Simulation summary

the reaction MoH2Cp2* + H* → MoHCp2* + H2* on Mo/Si-terminated tetragonal MoSi2(110) | harmonic transition-state theory on rev-vdW-DF2 (remark: this method missed its lab check on barriers) | log10 of the forward rate constant in s⁻¹ (200 °C, per site at unit coverages) 8.3 | log10 of the forward rate constant in s⁻¹ (300 °C, per site at unit coverages) 9.0 | log10 of the forward rate constant in s⁻¹ (400 °C, per site at unit coverages) 9.5 | log10 of the backward rate constant in s⁻¹ (300 °C, per site at unit coverages) 11.1
SiH4* → SiH3* + H* on acac-precovered Mo(110) (1.7 acac/nm²), 1.75 nm² cell, acac: acetylacetonate | harmonic transition-state theory on rev-vdW-DF2 (remark: this method missed its lab check on clean surfaces' barriers; the layer rearranges into a higher form than its reference, and a lower one may exist; an adsorbed state may be short-lived; it may split as it lands; the search may have missed a lower arrangement of the layer; no saddle, as the path falls straight to the products) | log10 of the forward rate constant in s⁻¹ (200 °C) 13.0 | log10 of the forward rate constant in s⁻¹ (300 °C) 13.0 | log10 of the forward rate constant in s⁻¹ (400 °C) 13.0
the reaction Ti(C6H6)2* → Ti(C6H6)* + C6H6* on Si-terminated C54-TiSi2(111) precovered with 7.7 CH3 per nm², 1.82 nm² cell | harmonic transition-state theory on RPBE//rev-vdW-DF2 (remark: the surface itself rearranges; may be too fast, as any rise to the separated fragments isn't counted; the reactant is unbound in this method, so this means little) | log10 of the forward rate constant in s⁻¹ (200 °C) -8.6 | log10 of the forward rate constant in s⁻¹ (300 °C) -4.9 | log10 of the forward rate constant in s⁻¹ (400 °C) -2.3
the reaction Al(N(CH3)2)* + H* → Al* + HN(CH3)2* on Al-terminated Ni2Al3(10-11) | harmonic transition-state theory on RPBE//rev-vdW-DF2 (remark: the saddle is only one stage's, and another may be higher; DFT didn't follow the whole path) | log10 of the forward rate constant in s⁻¹ (200 °C, per site at unit coverages) 0.8 | log10 of the forward rate constant in s⁻¹ (300 °C, per site at unit coverages) 3.1 | log10 of the forward rate constant in s⁻¹ (400 °C, per site at unit coverages) 4.7 | log10 of the backward rate constant in s⁻¹ (300 °C, per site at unit coverages) 3.6
the reaction Ru(Me-amd)2(CO)2* → Ru(CH3NC(CH3)NCH2)(Me-amd)(CO)2* + H* on Ru(0001) precovered with 5.0 CH3 per nm², 1.59 nm² cell, Me-amd: N,N'-dimethylacetamidinate | harmonic transition-state theory on optB88-vdW//rev-vdW-DF2 (remark: the same calculation in rev-vdW-DF2 missed its lab check on clean surfaces' barriers; may be too fast, as any rise to the separated fragments isn't counted) | log10 of the forward rate constant in s⁻¹ (200 °C) 7.8 | log10 of the forward rate constant in s⁻¹ (300 °C) 8.8 | log10 of the forward rate constant in s⁻¹ (400 °C) 9.6
decomposition of surface-bound SiHF3 to surface-bound SiHF2 and fluorine adatom on Pt(111) | harmonic transition-state theory on r²SCAN+rVV10//rev-vdW-DF2 (remark: the same calculation in rev-vdW-DF2 missed its lab check on barriers; it probably has a faster way to split; DFT didn't follow the whole path) | log10 of the forward rate constant in s⁻¹ (200 °C) 1.3 | log10 of the forward rate constant in s⁻¹ (300 °C) 3.1 | log10 of the forward rate constant in s⁻¹ (400 °C) 4.3 | log10 of the backward rate constant in s⁻¹ (300 °C, per site at unit coverages) 11.8 | log10 of the reaction probability per collision from the gas (300 °C) -9.4
reaction ZrF* + H* → Zr* + HF* on Al-terminated D023-ZrAl3(110) | harmonic transition-state theory on rev-vdW-DF2 (remark: this method missed its lab check on barriers; the saddle is only one stage's, and another may be higher; DFT didn't follow the whole path) | log10 of the forward rate constant in s⁻¹ (200 °C, per site at unit coverages) -15.4 | log10 of the forward rate constant in s⁻¹ (300 °C, per site at unit coverages) -10.4 | log10 of the forward rate constant in s⁻¹ (400 °C, per site at unit coverages) -6.9 | log10 of the backward rate constant in s⁻¹ (300 °C, per site at unit coverages) 12.5
the reaction Ir(EtCp)(CO)2* → Ir(cyclo[C(CHCH3)CHCHCHCH])(CO)2* + H* on Ir(111) precovered with 7.4 O per nm², 1.61 nm² cell | harmonic transition-state theory on optB88-vdW//rev-vdW-DF2 (remark: the same calculation in rev-vdW-DF2 missed its lab check on clean surfaces' barriers; may be too fast, as any rise to the separated fragments isn't counted) | log10 of the forward rate constant in s⁻¹ (200 °C) 4.0 | log10 of the forward rate constant in s⁻¹ (300 °C) 5.5 | log10 of the forward rate constant in s⁻¹ (400 °C) 6.6 | log10 of the reaction probability per collision from the gas (300 °C, if the layer doesn't block it) 0.0
formation of Rh(CH2CHCH2)2* and CH2CHCH2* from Rh(CH2CHCH2)3* on rhodium (211) precovered with NH at an areal density of 7.9 × 10¹⁴ cm⁻², 1.78 nm² cell | harmonic transition-state theory on r²SCAN+rVV10//rev-vdW-DF2 (remark: the same calculation in rev-vdW-DF2 missed its lab check on clean surfaces' barriers; an adsorbed state may be short-lived; the slab's lower magnetic state isn't used; may be too fast, as any rise to the separated fragments isn't counted) | log10 of the forward rate constant in s⁻¹ (200 °C) 11.7 | log10 of the forward rate constant in s⁻¹ (300 °C) 11.9 | log10 of the forward rate constant in s⁻¹ (400 °C) 12.1
decomposition of surface-bound SiCl3OCH3 to surface-bound SiCl2OCH3 and Cl on Si-terminated ZrSi2(021) (c < a < b) | harmonic transition-state theory on rev-vdW-DF2 (remark: this method missed its lab check on barriers; an adsorbed state has a lower form, perhaps behind a barrier; the saddle is mainly another motion than the bond's breaking) | log10 of the forward rate constant in s⁻¹ (200 °C) 9.4 | log10 of the forward rate constant in s⁻¹ (300 °C) 9.8 | log10 of the forward rate constant in s⁻¹ (400 °C) 10.0
SiH2I–I bond-breaking step SiH2I2* → SiH2I* + I* on Ni-terminated δ-Ni2Si(100) (b < a < c) with 13.4 Si nm⁻² preadsorbed, 1.05 nm² cell | harmonic transition-state theory on optB88-vdW//rev-vdW-DF2 (remark: the same calculation in rev-vdW-DF2 missed its lab check on clean surfaces' barriers; the surface itself rearranges; the saddle is mainly another motion than the bond's breaking) | log10 of the forward rate constant in s⁻¹ (200 °C) 8.8 | log10 of the forward rate constant in s⁻¹ (300 °C) 9.4 | log10 of the forward rate constant in s⁻¹ (400 °C) 9.8 | log10 of the backward rate constant in s⁻¹ (300 °C, per site at unit coverages) -3.5 | log10 of the reaction probability per collision from the gas (300 °C) -1.4
CH3N(CH3)CH2CHN(CH3)CH3* → CH3N(CH3)CHCH2* + N(CH3)2* on the Ni/Si-terminated NiSi(010) surface (b < a < c) | harmonic transition-state theory on rev-vdW-DF2 (remark: this method missed its lab check on barriers) | log10 of the forward rate constant in s⁻¹ (200 °C) 1.1 | log10 of the forward rate constant in s⁻¹ (300 °C) 3.4 | log10 of the forward rate constant in s⁻¹ (400 °C) 5.1 | log10 of the backward rate constant in s⁻¹ (300 °C, per site at unit coverages) -5.3
the reaction SiBr3CH3* → SiBr3* + CH3* on Si-terminated HfSi(210) (axes b < c < a) | harmonic transition-state theory on rev-vdW-DF2 (remark: this method missed its lab check on barriers; the path may rise further; only an estimate, as no saddle converged; further bonds break past the saddle) | log10 of the forward rate constant in s⁻¹ (200 °C) 11.0 | log10 of the forward rate constant in s⁻¹ (300 °C) 11.2 | log10 of the forward rate constant in s⁻¹ (400 °C) 11.4 | log10 of the backward rate constant in s⁻¹ (300 °C, per site at unit coverages) 3.4 | log10 of the reaction probability per collision from the gas (300 °C) 0.0
reaction CH4* → CH3* + H* on Al-terminated γ-TiAl(110) precovered with 10.2 CH3 per nm², 1.37 nm² cell | harmonic transition-state theory on optB88-vdW//rev-vdW-DF2 (remark: the same calculation in rev-vdW-DF2 missed its lab check on clean surfaces' barriers; the surface itself rearranges; the layer rearranges into a lower form than its reference; the layer has a lower arrangement that the search missed; counts from the reactant's rearranged layer; may include a further rebuilding of the surface) | log10 of the forward rate constant in s⁻¹ (200 °C) -14.2 | log10 of the forward rate constant in s⁻¹ (300 °C) -10.1 | log10 of the forward rate constant in s⁻¹ (400 °C) -7.3
reaction CoCp(CO)2* → Co(CO)2* + (Cp)* on Si-terminated CoSi2(111) precovered with 2.7 N(CH3)2 per nm², 1.49 nm² cell | harmonic transition-state theory on RPBE//rev-vdW-DF2 (remark: a lower path may have been missed; the saddle is mainly another motion than the bond's breaking; may be too fast, as any rise to the separated fragments isn't counted; DFT didn't follow the whole path; the reactant is unbound in this method, so this means little) | log10 of the forward rate constant in s⁻¹ (200 °C) 4.1 | log10 of the forward rate constant in s⁻¹ (300 °C) 5.9 | log10 of the forward rate constant in s⁻¹ (400 °C) 7.1
the reaction Ru(EtCp)2* → Ru(cyclo[C(CH2CH2)CHCHCHCH])(EtCp)* + H* on Al/Ru-terminated RuAl(110) | harmonic transition-state theory on RPBE//rev-vdW-DF2 (remark: the reactant is unbound in this method, so this means little) | log10 of the forward rate constant in s⁻¹ (200 °C) 2.9 | log10 of the forward rate constant in s⁻¹ (300 °C) 4.6 | log10 of the forward rate constant in s⁻¹ (400 °C) 5.7
SiH2I2* dissociation to SiH2I* + I* over Si-precovered, Si-terminated tetragonal WSi2(112) (14.5 adatoms/nm²), 1.24 nm² cell | harmonic transition-state theory on RPBE//rev-vdW-DF2 (remark: the surface itself rearranges; the layer rearranges into a lower form than its reference; an adsorbed state may be short-lived; the barrier may be far too high, as the path may not begin at the reactant's lowest pose; the search may have missed a lower arrangement of the layer; the reactant is unbound in this method, so this means little) | log10 of the forward rate constant in s⁻¹ (200 °C) 9.3 | log10 of the forward rate constant in s⁻¹ (300 °C) 9.8 | log10 of the forward rate constant in s⁻¹ (400 °C) 10.2